Calculated properties

With DFT (r2SCAN), we obtain for hexagonal YZn2Ga [P6_3/mmc] a N(E) within ~0.2 eV of EF of 0.163 states/eV per atom.
Calculations on the (11-20) face of hexagonal MgSc2N [P6_3/mmc] (4.8 Å thick) with GAM yield a N(E) within ~0.2 eV of EF of 1.215 states/eV per atom.